First-principles data

Sn at the (11$\bar{2}$1)[1$\bar{1}$00] symmetric tilt grain boundary in hcp Ru (1.19 solute atoms per nm²) was studied in r²SCAN (remark: this method missed its lab check), where its minimum segregation energy over all sites, relative to the most stable bulk Ru site (negative if bound) equals -0.53 eV.